Computed values

crystal, symmetry, theory, result
Y2AlInO6, #14, DFT (r2SCAN), softest optical mode frequency at q = 0 (negative if unstable) 101.2 cm^-1; average high-frequency dielectric constant 4.021; directionally averaged long-wavelength refractive index 2.005
CoNiCu, P3m1, MACE-MPA-0 (machine-learned potential), softest optical mode frequency at q = 0 (negative if unstable) 105.2 cm^-1
SrCd2Al3, #191, PET-OMAD-S (machine-learned potential), softest optical mode frequency at q = 0 (negative if unstable) 70.33 cm^-1
Pt2CdGa2, #164, hybrid DFT (HSE06), softest optical mode frequency at q = 0 (negative if unstable) 83.65 cm^-1